Formula & Symmetry & System & Theory & Remark & Largest spin moment on one atom [μB] \\
\hline
K2FeO6I & Fm-3m & - & rMS-RPBEl & not the ground state & 4.049 \\
(001)-oriented FeGeO3 clinopyroxene surface & - & film thickness 5.0 Å & HSE & - & 3.479 \\
monoclinic CoC4N2H8O4 & C2/m, no. 12 & ultrathin sheet, 1 layer thick & HSE06+D3 & - & 2.722 \\
triclinic Mg2CuTeO6 & P1, no. 1 & neutral V_Mg (6-fold site), 30 atoms/cell & GGA-PBEsol & - & 0.622 \\
trigonal cesium iron molybdenum oxide CsFeMo2O8 & P-3m1, no. 164 & - & GGA-PBEsol & not the ground state & 3.888 \\
rhombohedral strontium iridium oxide Sr4IrO6 & R-3c, no. 167 & - & DFT-LDA & - & 0.534 \\
βII-Li2FeSiO4 & - & - & r²SCAN & - & 3.402 \\
six-layer hexagonal BaRuO3 & - & Mn_Ru (site 2 of 2), on 1 of 6 sublattice sites & HSE & - & 2.800 \\